TaGe [Pnma, #62] / DFT (r2SCAN) / density 12.70 g/cc / energy above the convex hull of competing phases 264 meV atom⁻¹ / E_coh 5.99 eV per atom / density of states at the Fermi level 0.67 per eV per atom
Dy2Cd3 [Cmcm, #63] / DFT (r2SCAN) / density 8.79 g/cc / energy above the convex hull of competing phases 34 meV atom⁻¹ / density of states at the Fermi level 0.70 per eV per atom
Sc4CuS2 [Cmcm] / DFT (r2SCAN) / density 3.81 g/cc / energy above the convex hull of competing phases 14 meV atom⁻¹ / E_coh 4.99 eV per atom / density of states at the Fermi level 0.43 per eV per atom
LaPt6B2 [P6/mmm] / DFT (r2SCAN) / density 14.54 g/cc / energy above the convex hull of competing phases -74 meV atom⁻¹ / E_coh 6.36 eV per atom / density of states at the Fermi level 0.30 per eV per atom
Ca32Ti7MoN32 [P1] / r2SCANh / density 3.17 g/cc / energy above the convex hull of competing phases 10 meV atom⁻¹
Tl3InS2 [P31m, #157] / r2SCAN+rVV10 / density 7.82 g/cc / energy above the convex hull of competing phases 71 meV atom⁻¹ / E_coh 3.05 eV per atom
CuGa3As2Te2 [C2, #5] / r2SCAN+rVV10 / density 5.68 g/cc / energy above the convex hull of competing phases 42 meV atom⁻¹ / E_coh 3.38 eV per atom
YInSe2 [R-3m, #166] / r2SCAN+rVV10 / density 5.36 g/cc / energy above the convex hull of competing phases 33 meV atom⁻¹ / E_coh 4.60 eV per atom
Ag16BiGa7B8S32 [P1, #1], non-spin-polarized / r2SCANh / density 4.82 g/cc
TaOsSi [P-62m, #189] / DFT (r2SCAN) / density 14.98 g/cc / energy above the convex hull of competing phases 29 meV atom⁻¹ / E_coh 7.49 eV per atom / density of states at the Fermi level 0.72 per eV per atom
Lu17PdAl6O36 [P1, #1] / DFT (r2SCAN) / density 8.59 g/cc / energy above the convex hull of competing phases 57 meV atom⁻¹ / E_coh 6.91 eV per atom
SiAsS [Pnna, #52] / optB86b-vdW / density 3.26 g/cc / energy above the convex hull of competing phases -5 meV atom⁻¹